1. cadmium mercury oxide Cd₂HgO₃ (R3̄m, No. 166): MACE-MPA-0 (machine-learned potential) formation energy -0.9 eV/atom
2. Ag2GaAl6 (C2/m), (100) surface, 8.5 Å film: DFT (PBEsol) DOS near EF (about ±0.2 eV) 0.401 states/eV per atom
3. M-type gadolinium orthotantalate, Gd-site Cd (CdGd), 1 of 4 replaced: r2SCAN meta-GGA (remark: doubtful: the cell isn't fully relaxed) substitution energy 9.0 eV
4. ScHf₂Zr₄ intermetallic (R3̄m, No. 166), (0001)-oriented surface, 17.9 Å slab: r2SCAN+SOC calculated energy gap 0.0 eV
5. Hf₅MnFe₄ intermetallic (P4/mmm, No. 123): MACE-MPA-0 (machine-learned potential) formation energy -0.3 eV/atom
6. Sc2Cr2CSi2 (C2/m), (010) surface, 8.6 Å film: DFT (PBEsol) DOS near EF (about ±0.2 eV) 0.676 states/eV per atom
7. ScPt12Sn3 (P4/mmm), neutral Pt vacancy (site 5 of 5), 32-atom cell: r2SCAN meta-GGA average outward breathing displacement of the defect's nearest neighbours -0.042 Å, largest atomic shift in the host crystal 0.115 Å
8. hafnium ruthenium antimonide HfRuSb (F4̄3m, No. 216), (110)-oriented surface, 4.4 Å slab: r2SCAN meta-GGA average nearest-neighbor distance ⟨dNN⟩ 2.503 Å, vertical distance between the film's topmost and bottommost nuclei 2.462 Å, closest atom–atom distance 2.395 Å